First-principles data

Cs2CeSnS4 (P2/m, no. 10) by r2SCAN+SOC => valence spin splitting 0.00 meV, valence spin splitting coefficient α 0.00 eV Å, conduction spin splitting 0.00 meV, conduction spin splitting coefficient α 0.00 eV Å
KAcCr2O8 (P-3m1) by r2SCAN+SOC => valence spin splitting 0.00 meV, valence spin splitting coefficient α 0.00 eV Å, conduction spin splitting 0.00 meV, conduction spin splitting coefficient α 0.00 eV Å
PbCdOCl2 (P21/c, no. 14) by r2SCAN+SOC => valence spin splitting 0.00 meV, valence spin splitting coefficient α 0.00 eV Å, conduction spin splitting 0.00 meV, conduction spin splitting coefficient α 0.00 eV Å
Ba2AlNbO6 (Fm-3m, no. 225) by r2SCAN+SOC => valence spin splitting 0.00 meV, valence spin splitting coefficient α 0.00 eV Å, conduction split off energy 0.086 eV, conduction spin splitting 0.00 meV, conduction spin splitting coefficient α 0.00 eV Å
CdSiN2 (I-42d, no. 122) by r2SCAN+SOC => valence spin splitting 8 meV, conduction spin splitting 0.00 meV
Sr2CdUO6 (P21/c, no. 14) by r2SCAN+SOC => valence spin splitting 0.00 meV, valence spin splitting coefficient α 0.00 eV Å, conduction spin splitting 0.00 meV, conduction spin splitting coefficient α 0.00 eV Å
NaLiSn2Br6 (R3) by r2SCAN+SOC => valence spin splitting 23 meV, valence spin splitting coefficient α 0.28 eV Å, conduction spin splitting 100 meV, conduction spin splitting coefficient α 0.56 eV Å
Li8OBr3Cl3 (R-3m, no. 166) by r2SCAN+SOC => valence spin splitting 0.00 meV, valence spin splitting coefficient α 0.00 eV Å, conduction spin splitting 0.00 meV, conduction spin splitting coefficient α 0.00 eV Å
CsRbTiSe2S (C2/m, no. 12) by r2SCAN+SOC => valence spin splitting 0.00 meV, valence spin splitting coefficient α 0.00 eV Å, conduction spin splitting 0.00 meV, conduction spin splitting coefficient α 0.00 eV Å
RbTlTe5 (Cm, no. 8) by r2SCAN+SOC => valence spin splitting 0.00 meV, valence spin splitting coefficient α 0.20 eV Å, conduction spin splitting 4 meV
CaYAgS3 (C2/m) by r2SCAN+SOC => valence spin splitting 0.00 meV, valence spin splitting coefficient α 0.00 eV Å, conduction spin splitting 0.00 meV, conduction spin splitting coefficient α 0.00 eV Å
Ga2ZrI6 (R-3, no. 148) by r2SCAN+SOC => valence spin splitting 0.00 meV, valence spin splitting coefficient α 0.00 eV Å, conduction spin splitting 0.00 meV, conduction spin splitting coefficient α 0.00 eV Å
C18H16O4S2 (P-1, no. 2) by r2SCAN+SOC => valence spin splitting 0.00 meV, valence spin splitting coefficient α 0.00 eV Å, conduction spin splitting 0.00 meV, conduction spin splitting coefficient α 0.00 eV Å
Tl6SnBr8 (R-3, no. 148) by r2SCAN+SOC => valence spin splitting 0.00 meV, valence spin splitting coefficient α 0.00 eV Å, conduction spin splitting 0.00 meV, conduction spin splitting coefficient α 0.00 eV Å
Tl2Cd(CO3)2 (R-3m, no. 166) by r2SCAN+SOC => valence spin splitting 0.00 meV, valence spin splitting coefficient α 0.00 eV Å, conduction spin splitting 0.00 meV, conduction spin splitting coefficient α 0.00 eV Å
PbO2 (I4/m) by r2SCAN+SOC => valence spin splitting 0.00 meV, valence spin splitting coefficient α 0.00 eV Å, conduction spin splitting 0.00 meV, conduction spin splitting coefficient α 0.00 eV Å